Simulation summary

isolated neutral Xe–Re atom pair, lowest electronic state found, positive when Re carries the partial positive charge | scalar-relativistic r2SCAN | dipole at 0.9 Å internuclear separation: -4.90 D | dipole at 1 Å internuclear separation: -3.74 D | dipole at 1.1 Å internuclear separation: -2.45 D | dipole at 1.2 Å internuclear separation: -1.93 D | dipole at 1.3 Å internuclear separation: -1.16 D | dipole at 1.4 Å internuclear separation: -0.26 D
gaseous ZrEt(NMe2)3 | PBE0-D3(BJ) | dipole moment: 1.46 D | HOMO energy level: -5.84 eV | calculated E_gap (HOMO-LUMO): 5.52 eV | E_ZPE: 806.1 kJ mol⁻¹ | entropy at 298 K and standard pressure: 603 J/(mol K) | calculated harmonic wavenumber of the strongest IR absorption band: 2967 cm-1
isolated neutral V–Cu atom pair, lowest electronic state found, positive when Cu carries the partial positive charge | scalar-relativistic r2SCAN | dipole at 0.2 Å internuclear separation: -1.08 D | dipole at 0.25 Å internuclear separation: -0.70 D | dipole at 0.3 Å internuclear separation: -1.01 D | dipole at 0.35 Å internuclear separation: -1.77 D | dipole at 0.4 Å internuclear separation: -2.85 D | dipole at 0.45 Å internuclear separation: -3.25 D
gaseous AlMe(SiH3), name: methyl(silyl)aluminium | ωB97M-V without VV10//ωB97X-D3(BJ) | dipole moment: 1.18 D
gaseous CuCp(N2), name: (cyclopentadienyl)(dinitrogen)copper | ωB97M-V without VV10//ωB97X-D3(BJ) | dipole moment: 2.12 D
gaseous SeMeBr, name: bromo(methyl)selenium | ωB97M-V without VV10//ωB97X-D3(BJ) | dipole moment: 2.05 D
gaseous SnMe3(OCH2CF3), name: trimethyl(2,2,2-trifluoroethoxo)tin | ωB97M-V without VV10//ωB97X-D3(BJ) | dipole moment: 3.08 D
gaseous BH(OMe), name: hydrido(methoxo)boron | ωB97M-V without VV10//ωB97X-D3(BJ) | dipole moment: 1.78 D
isolated neutral Si–Zn atom pair, lowest electronic state found, positive when Zn carries the partial positive charge | scalar-relativistic r2SCAN | dipole at 1.8 Å internuclear separation: 1.70 D | dipole at 2 Å internuclear separation: 1.91 D | dipole at 2.2 Å internuclear separation: 2.04 D
gaseous CuCp(PF3) | PBE0-D3(BJ) | dipole moment: 0.09 D | HOMO energy level: -6.45 eV | calculated E_gap (HOMO-LUMO): 5.69 eV | E_ZPE: 247.6 kJ mol⁻¹ | entropy at 298 K and standard pressure: 403 J/(mol K) | calculated harmonic wavenumber of the strongest IR absorption band: 905 cm-1
gaseous Co(CO)2(NO)(PH3), name: dicarbonyl(nitrosyl)(phosphine)cobalt | ωB97M-V without VV10//ωB97X-D3(BJ) (remark: spin-contaminated) | dipole moment: 3.35 D
gaseous Fe(CO)4(SMe2), name: tetracarbonyl(dimethyl sulfide)iron | ωB97M-V without VV10//ωB97X-D3(BJ) | dipole moment: 4.51 D
an isolated pair of neutral Kr and Ba atoms, lowest electronic state found, positive if the Ba end is positive | scalar-relativistic r2SCAN | dipole at 1.4 Å internuclear separation: -0.47 D | dipole at 1.5 Å internuclear separation: -1.33 D | dipole at 1.6 Å internuclear separation: -0.83 D | dipole at 1.8 Å internuclear separation: -0.12 D | dipole at 2 Å internuclear separation: -0.02 D | dipole at 2.2 Å internuclear separation: -0.46 D
gaseous SbPhCl2 | PBE0-D3(BJ) | dipole moment: 3.42 D | HOMO energy level: -7.67 eV | calculated E_gap (HOMO-LUMO): 5.75 eV | E_ZPE: 243.9 kJ mol⁻¹ | entropy at 298 K and standard pressure: 420 J/(mol K) | calculated harmonic wavenumber of the strongest IR absorption band: 350 cm-1
gaseous TeOBr2, name: dibromooxotellurium | ωB97M-V without VV10//ωB97X-D3(BJ) | dipole moment: 3.21 D
isolated neutral Ge–W atom pair, lowest electronic state found, positive when W carries the partial positive charge | scalar-relativistic r2SCAN | dipole at 0.35 Å internuclear separation: -1.92 D | dipole at 0.4 Å internuclear separation: -0.86 D | dipole at 0.45 Å internuclear separation: 0.19 D | dipole at 0.5 Å internuclear separation: 2.13 D | dipole at 0.6 Å internuclear separation: 5.65 D | dipole at 0.7 Å internuclear separation: 4.56 D
gaseous Fe(acac)2, name: bis(acetylacetonato)iron | ωB97M-V without VV10//ωB97X-D3(BJ) | dipole moment: 0.01 D
isolated neutral N–Zr atom pair, lowest electronic state found, positive when Zr carries the partial positive charge | scalar-relativistic r2SCAN | dipole at 0.45 Å internuclear separation: 0.54 D | dipole at 0.5 Å internuclear separation: 0.32 D | dipole at 0.6 Å internuclear separation: -0.02 D | dipole at 0.7 Å internuclear separation: 0.41 D | dipole at 0.8 Å internuclear separation: 1.32 D | dipole at 0.9 Å internuclear separation: 0.80 D
gaseous Fe(C6H6)(chd), chd: 1,3-cyclohexadiene | PBE0-D3(BJ) | dipole moment: 1.71 D | HOMO energy level: -5.31 eV | calculated E_gap (HOMO-LUMO): 5.04 eV | E_ZPE: 599.8 kJ mol⁻¹ | entropy at 298 K and standard pressure: 417 J/(mol K) | calculated harmonic wavenumber of the strongest IR absorption band: 3016 cm-1
gaseous W(SiH3)2(CO)5 | ωB97X-D3(BJ) | dipole moment: 1.61 D
gaseous GeF2(OH), name: difluoro(hydroxo)germanium | ωB97M-V without VV10//ωB97X-D3(BJ) | dipole moment: 2.88 D
gaseous Rh(CH2CHCH2)(CO)2 | ωB97X-D3(BJ) | dipole moment: 2.03 D
gaseous Ir(C6H10)(C5H5) (C6H10 has SMILES C=CCCC=C), from the crystal with space group Pc, 2 formula units per primitive cell, hypothetical packing copied from the Co analogue, an ordered model of a disordered crystal | rev-vdW-DF2 | dipole moment: 1.08 D | average Ir-C bond distance: 2.200 Å
isolated neutral Ne–Hg atom pair, lowest electronic state found, positive when Hg carries the partial positive charge | scalar-relativistic r2SCAN | dipole at 2 Å internuclear separation: -1.88 D | dipole at 2.2 Å internuclear separation: -1.29 D | dipole at 2.4 Å internuclear separation: -0.86 D | dipole at 2.6 Å internuclear separation: -0.56 D | dipole at 2.8 Å internuclear separation: -0.35 D | dipole at 3 Å internuclear separation: -0.21 D
gaseous TeBr(NH2), name: amidobromotellurium | ωB97M-V without VV10//ωB97X-D3(BJ) | dipole moment: 1.67 D
gaseous Rh(EtCp)(CO)2, name: dicarbonyl(ethylcyclopentadienyl)rhodium | ωB97M-V without VV10//ωB97X-D3(BJ) | dipole moment: 2.68 D
isolated neutral Tl–Bi atom pair, lowest electronic state found, positive when Bi carries the partial positive charge | scalar-relativistic r2SCAN | dipole at 1.6 Å internuclear separation: -0.71 D | dipole at 1.8 Å internuclear separation: -1.09 D | dipole at 2 Å internuclear separation: -1.45 D | dipole at 2.2 Å internuclear separation: -0.59 D | dipole at 2.4 Å internuclear separation: -1.10 D | dipole at 2.6 Å internuclear separation: -1.68 D
an isolated pair of neutral S and Lu atoms, lowest electronic state found, positive if the Lu end is positive | scalar-relativistic r2SCAN | dipole at 0.25 Å internuclear separation: 0.19 D | dipole at 0.3 Å internuclear separation: 2.77 D | dipole at 0.35 Å internuclear separation: 0.71 D | dipole at 0.4 Å internuclear separation: 1.15 D | dipole at 0.45 Å internuclear separation: -1.12 D | dipole at 0.5 Å internuclear separation: 2.04 D
gaseous triplet CuH2(acac), acac: acetylacetonate | ωB97X-D3(BJ) (remark: a species has a lower, rearranged form; a species is a high-lying triplet, not what would really form) | dipole moment: 4.18 D
isolated neutral P–Re atom pair, lowest electronic state found, positive when Re carries the partial positive charge | scalar-relativistic r2SCAN | dipole at 1.2 Å internuclear separation: -1.44 D | dipole at 1.3 Å internuclear separation: -0.80 D | dipole at 1.4 Å internuclear separation: -0.38 D | dipole at 1.5 Å internuclear separation: 0.16 D | dipole at 1.6 Å internuclear separation: 0.54 D | dipole at 1.8 Å internuclear separation: 1.06 D
gaseous Si(NH2)(NMe2)3, name: aminotris(dimethylamino)silane | ωB97M-V without VV10//ωB97X-D3(BJ) | dipole moment: 0.55 D
gaseous ZrCl3Br, name: bromotrichlorozirconium | ωB97M-V without VV10//ωB97X-D3(BJ) | dipole moment: 0.10 D